Calculated properties

1. Ag1 Al1 Y1 [P-6m2]: PET-OMat-S (machine-learned potential) G_VRH 39.23 GPa, Young's modulus E in the Hill approximation 99.23 GPa, relative energy vs. the Imm2 polymorph 21.91 meV/atom, νH 0.265, longitudinal acoustic velocity (polycrystalline average) 4.657 km/s, polycrystalline transverse sound velocity 2.635 km/s
2. C10H6S2 [P-1]: SCC-DFTB+LJ (tight binding) (remark: doubtful) average electron effective mass 7.24 m0
3. Br2 C1 Se4 [Pna2_1], at 0.5 GPa: r2SCAN+D3(BJ) longest C bond length in the first coordination shell 1.853 angstrom, volumetric strain -3.443 %
4. Cl6 Ga1 Y1 [R-3]: HSE06 bulk modulus 24 GPa
5. Ga1 Se1 Te1 [P1]: LDA calculated E_gap 0.50 eV
6. Ga2 Ge1 In2 Se6 Sn1 [Amm2]: HSE06 DOS within ~0.4 eV of EF 0.307 states/eV per atom
7. Al2 In2 P3 Sb1 [R3m]: GFN1-xTB (tight binding) cell volume per atom 24.2 Å³ per atom
8. Ca4 Ge1 Ni4 Si3 [R3], +4.5% biaxial strain in the (0001) plane: SevenNet-0 (machine-learned potential) energy difference ΔE with respect to the unstrained lattice 17.50 meV/atom, mean in-plane stress (negative in compression) 3.011 GPa
9. Br2 I1 Pb1 [C2/m]: CAM-B3LYP calculated E_gap 3.95 eV
10. NaLiInGaS4 [P1]: PBEsol (remark: doubtful) orientationally averaged effective hole mass (harmonic average) 1.384 m0
11. Ga2InPAs2 [P3m1]: r2SCAN calculated smallest valence-to-conduction band gap at the same k-point 0.570 eV
12. TiWMoCo [Imm2], on the lattice of TiNbMoCo: HSE06 calculated E_gap 0.00 eV
13. cubic Laves phase YCo2: PBEsol ρ_calc 7.830 g/cm³, mean nearest-neighbour (NN) spacing 2.637 angstrom, a-axis lattice constant 7.053 angstrom, ⟨dNN⟩ (Y site, 16-fold coordination) 2.956 angstrom; vs measured: a = 7.22 Å (C15)
14. Ni1 Sb2 V1 [P6_3/mmc]: HSE06 calculated E_gap 0.00 eV
15. K6H2ClF3 [Cm]: PBEsol average electron effective mass 0.53 m0
16. Ge1 Pd2 Si1 Ta2 [Pmc2_1]: PBEsol+SOC calculated E_gap 0.00 eV
17. MgCu2-type ScAl2, on the lattice of UAl2: PBEsol lowest optical phonon frequency at Γ (imaginary shown as negative) 153.1 cm⁻¹
18. La2 O6 Sc1 Y1 [P2_1/c], -0.8% biaxial strain in the (001) plane: MACE-MPA-0+D3(BJ) (machine-learned potential) energy difference ΔE with respect to the unstrained lattice 1.503 meV/atom, mean in-plane stress (negative in compression) -2.128 GPa
19. CdPt2Al [P4/mmm]: r2SCAN DOS within ~0.2 eV of EF 0.282 states/eV per atom, ⟨vF⟩ 8.344 10⁵ m/s, G_VRH 52.02 GPa, Young's modulus E in the Hill approximation 141.8 GPa, elastic stiffness constant C11 247.9 GPa, elastic stiffness constant C12 122.9 GPa
20. C6H2B2Cl2Se4 [P-1], -1% biaxial strain in the (001) plane: rVV10 cell volume per atom 18.6 Å³ per atom
21. O8 Pb1 S2 Zn1 [P-3], on the lattice of BaZnS2O8: PBEsol elastic stiffness constant C33 71.11 GPa, elastic stiffness constant C44 12.41 GPa, νH 0.281, longitudinal acoustic velocity (polycrystalline average) 3.532 km/s, polycrystalline transverse sound velocity 1.950 km/s, Debye temperature ΘD from the average sound velocity 273.6 K
22. Ca1 Ga1 Pd1 [P2_1/c], +3% biaxial strain in the (100) plane: PET-OMat-S (machine-learned potential) cell volume per atom 21.9 Å³ per atom
23. As2 Ga1 In3 Sb2 [Fmm2], -0.75% biaxial strain in the (001) plane: PET-MAD-S 1.6 (machine-learned potential) cell volume per atom 29.8 Å³ per atom
24. TiNb6Pb [Amm2]: r2SCAN DOS within ~0.2 eV of EF 0.992 states/eV per atom
25. Cu4 Pt5 Rh1 [P4/mmm]: MACE-MPA-0 (machine-learned potential) cell volume per atom 14.1 Å³ per atom
26. Mn1 Ru2 Sb1 [Fm-3m]: LDA cell volume per atom 14.3 Å³ per atom
27. C6H6N2O2Te [P-1], -1% biaxial strain in the (001) plane: r2SCAN+D3(BJ) longest O bond length in the first coordination shell 1.249 angstrom
28. Cu1 Ga1 Mg1 Te3 [Cm]: PBEsol bulk modulus 48 GPa
29. Al3 Ga1 Mg2 O8 [R3m], +1.2% biaxial strain in the (10-10) plane: r2SCAN cell volume per atom 9.7 Å³ per atom
30. Hf3 P4 Ti1 [P3m1]: BEEF-vdW formation energy from the elements -1.24 eV atom⁻¹
31. Bi1 O6 Pb2 Sc1 [R-3], +0.75% uniaxial strain along [0001]: HSE06 calculated smallest valence-to-conduction band gap at the same k-point 2.808 eV, orientationally averaged effective hole mass (harmonic average) 1.182 m0, energy difference ΔE with respect to the unstrained lattice 0.260 meV/atom, longitudinal stress in uniaxial tension (+) or compression (−) 1.132 GPa
32. wurtzite InSb: PBEsol bulk modulus 43 GPa; vs measured: InSb (F-43m): bulk modulus = 46.7 GPa (298 K, from single-crystal elastic constants)